First-principles data

When the $\mathrm{Y_{Ge}}$-$\mathrm{Si_{Ge}}$ complex in quartz-type germanium(IV) oxide (charge -1, atom: Y with 4 O at 2.10 to 2.12 Å, part of the defect) is calculated with DFT-r2SCAN, the ground-state Bader charge of Y is 2.24 e. When vacancy-assisted Y migration in trigonal tungsten hemicarbide (No. 162) (substituting for W, as a complex with a vacant W site) is calculated with DFT-r2SCAN, the Bader atomic charge of yttrium in the transition-state configuration is 1.60 e, the magnetic moment of Y at the transition state is 0 μB, the defect relaxation volume in the saddle-point configuration is 7.2 Å³ and the d$_{min}$(Y-C) at the TS is 2.27 Å. We ran DFT-r2SCAN on the $\mathrm{Y_{Hf}}$-$\mathrm{Sn_{Hf}}$ complex in monoclinic hafnium(IV) oxide (charge -1, atom: Y with 7 O at 2.17 to 2.37 Å, part of the defect) and found that its ground-state Bader charge of Y is 2.23 e.